An In atom (bonded to 5 O; to 6 O without the defect; 2.56 Å from the defect) at an O vacancy (charge 0; the missing O was bonded to 2 In and 1 Zn; nearest metals In at 2.0 Å, Zn at 2.3 Å, In at 2.6 Å, Zn at 2.6 Å and In at 3.0 Å) in amorphous oxide with a metal composition of In:Ga:Zn = 2:1:3 was studied in r²SCAN (remark: such values missed their lab check, which had only other elements; a learned potential made the glass; it may ionize in a larger cell), where its indium-115 quadrupolar coupling C_Q equals 270 MHz and its η_Q equals 0.62. Within r²SCAN, the Sc(Al) defect in cubic nickel monoaluminide in Pm-3m (remark: not checked against measurements) is found to have a dissolution energy of Sc with elemental bulk Sc and Al as reference states of 0.64 eV. Within r²SCAN on r²SCAN+rVV10 geometries, a surface Zn atom (bonded to O and 2 F, and to 2 F of the adsorbate; 2.7 Å below the adsorbate-free surface's top heavy atom) beside reacted F2 (split into 2 × F (on Zn)) on fluorinated ZnO(10-10) surface of wurtzite, 11.9 F per nm² (adsorbed at a surface density of 0.75 × 10¹⁴ per cm²) (remark: the surface is metastable, as it has a lower form; other products may be lower) is found to have a ground-state QTAIM charge of Zn of 1.43 e and a net Bader charge of the core-ionized zinc atom, core-hole charge included of 2.05 e. the HCOOH* → HCO* + OH* step on chd-precovered Ru(0001) (1.3 chd nm⁻²) (1.59 nm² cell, chd: 1,3-cyclohexadiene) was studied in RPBE//rev-vdW-DF2 (remark: the search may have missed a lower arrangement of the layer), where its intrinsic activation energy of the surface step, from the adsorbed reactant equals 0.50 eV. An ordered monolayer of the phosphonic acid C6H7O3P (R-PO(OH)2 → RPO3H* + H*, R = phenyl, H* on a surface anion) on bare hexagonal La2O3(0001) (2.99 molecules per nm², 2 per cell) was studied in r²SCAN+rVV10 on rev-vdW-DF2 geometries (remark: not checked against measurements; protons moved, so the layer isn't quite the equation's product; includes a rearrangement of the surface), where its average reaction energy per adsorbate (uncoated surface and gas as reference, negative = favourable) equals -4.28 eV. the Ni impurity in a Σ3 [1-10](112) symmetric tilt boundary of FCC Rh (substituted for Rh, areal solute concentration 2.83 atoms/nm²) was studied in LDA + Landauer transport (remark: the same calculation in r2SCAN missed its lab check on pure metals' clean boundaries; the functionals differ widely on the added resistance; what a magnetic solute adds depends strongly on the functional; the functionals differ on the solute's moment; may not be converged; its magnetic state is unsure), where its AR_↑ equals 0.819 fΩ m² and its AR_↓ equals 0.819 fΩ m². [Y(C2H4NO2)(OH)(H2O)5]+ in water (dodecahedral, singlet, ligand bound by 1 amine N and 1 carboxyl O; ligand, in any protonation state: glycinate) was studied in ωB97M-V/SMD//B3LYP-D4 with no outer waters, where its IAO-derived charge on the yttrium atom equals 1.37 e, its glycinate ligand IAO charge equals -0.56 e, its mean IAO partial charge on the H₂O ligands equals 0.16 e, its IAO charge on the hydroxide ligand equals -0.59 e and its partial charge on the most positive H atom from intrinsic atomic orbital analysis equals 0.430 e. Within r²SCAN, O_i near the a-ZrO2/a-Al2O3 interface (5.5 Å from interface 1 on the a-Al2O3 side, q = 0: 2 Al + 1 O neighbours, q = -2: 4 Al neighbours, E_F = E_VBM(a-ZrO2), O2 molecule as reference) (remark: one site in one model; includes a wider rearrangement of the stack; not converged with the cell's size; not checked against measurements) is found to have a ΔE_f, charge state 0 of 1.25 eV. Within optB88-vdW on rev-vdW-DF2 geometries, an ordered monolayer of the alcohol C8H18O (R-OH → RO* + H*, R = octyl, H* on a surface anion) on bare RuO2(110) (remark: this kind of calculation missed its lab check; r2SCAN+rVV10's magnetism here may be an artefact; at one density or more, protons moved, so the layer isn't quite the equation's product; at one density or more, without spin, though the layer may be magnetic) is found to have an optimal packing density among 2.55, 3.4 and 5.1 (lowest energy per molecule) of 2.55 molecules/nm². Within LDA on r²SCAN+rVV10 geometries, a ferroelectric Pca2_1 Hf0.5Zr0.5O2(001) film sandwiched between Cu(111) electrodes under short-circuit conditions (8 cation layers, ordered cation arrangement, fcc copper pseudomorphic to the film, single ferroelectric domain, abrupt junctions, P relative to centrosymmetric cubic fluorite) (remark: the same calculation in r2SCAN+rVV10 missed its lab check; includes any change in the interface's bonding) is found to have a ΔΦ_B for electrons (P away from electrode − P toward electrode) of -0.79 eV. An O atom (bonded to 1 Ga and 3 Zn; to 1 Ga and 2 Zn without the defect; 3.46 Å from the defect) at interstitial H (charge -1; as a hydroxyl; nearest metals Zn at 2.4 Å, Zn at 2.4 Å, Ga at 2.6 Å, In at 2.7 Å and Ga at 3.0 Å) in amorphous oxide with a metal composition of In:Ga:Zn = 1:3:6 was studied in r²SCAN (remark: not checked against measurements; a learned potential made the glass; metals trap two of the electrons, and in HSE06 such forms are almost never as stable as charge +1; includes a lasting rearrangement of the glass; without the cell's charged background, about 0.2 eV higher per unit of positive charge; with the core hole its sign may differ), where its ΔE_B(O 1s, initial state) with respect to the pristine-film O average equals -0.17 eV and its O 1s BE shift (initial state only, same atom, defective minus pristine) equals 0.08 eV. An O atom (neighbours Zn at 1.97 Å (which has 4 O), Zn at 1.97 Å (4 O), Ga at 2.00 Å (5 O), Zn at 2.08 Å (4 O); 2.56 Å from the defect) at an O vacancy (charge +2; the missing O was bonded to 4 Zn; nearest metals Zn at 1.9 Å, Zn at 2.2 Å, Zn at 2.4 Å, Zn at 2.7 Å and Zn at 2.9 Å) in amorphous oxide with a metal composition of In:Ga:Zn = 1:1:2 was studied in LAK with a full core hole on r²SCAN geometries (remark: such values missed their lab check; a learned potential made the glass), where its O K-edge XAS onset shift vs. the same atom in the defect-free structure equals -0.27 eV and its O K-edge absorption centroid shift relative to the same atom without the defect equals -0.06 eV. Within PBEsol, the band of the bend of OH bonded to two Al (mixed with the bend of CH bonded to two C and Ru; the highest in wavenumber of 3 such; one mode per cell) at the reacting site after the step Ru(chd)(CO)3 → Ru(chd)(CO)2* + CO (chd = 1,3-cyclohexadiene) on hydroxylated α-Al2O3(0001), with 15.3 bridging OH per nm² (1.4 nm² cell) (remark: not checked against measurements; the product may have lower forms) is found to have an IR intensity per cell with the field normal to the surface of 1.4 km/mol. An O atom (bonded to 4 In; to 5 In without the defect; 3.26 Å from the defect) at an O vacancy (charge 0; the missing O was bonded to 3 In and 2 Zn; nearest metals In at 1.5 Å, In at 2.3 Å, In at 2.4 Å, Zn at 2.4 Å and Zn at 2.5 Å) in amorphous oxide with a metal composition of In:Ga:Zn = 4:1:1 was studied in r²SCAN (remark: not checked against measurements; a learned potential made the glass; with the core hole its sign may differ), where its ΔE_B(O 1s, initial state) with respect to the pristine-film O average equals -0.24 eV and its O 1s BE shift (initial state only, same atom, defective minus pristine) equals -0.34 eV. The band of the antisymmetric Si-O stretch of OH bonded to Si (mixed with the bend of OH bonded to Si; one mode per cell) at the reacting site before the step O-H* + (O)2Hf(C5H5)(NMe2)* → (O)3Hf(C5H5)* + HNMe2 (earlier: HfCp(NMe2)3 binds at O-H and loses NMe2 as HNMe2, then the grafted group loses NMe2 as HNMe2 to another O-H) on a-SiO2 (4.1 OH/nm²) (in-plane cell area of 1.5 nm²) was studied in PBEsol (remark: not checked against measurements; one small patch, and a learned potential made the glass), where its IR intensity per cell with the field normal to the surface equals 7.7 km/mol. Within r²SCAN+rVV10, wurtzite-structure ZnO with 8.33% of its cation sites occupied by Co (zero stress, one Zn44Co4O48 special quasirandom structure (SQS)) is found to have a cell volume per cation of 23.41 Å³, an axial ratio c/a of 1.611, a mean u parameter of 0.3797 and an overall spin moment of the cell obtained from a parallel-spin initial guess of 12 μB.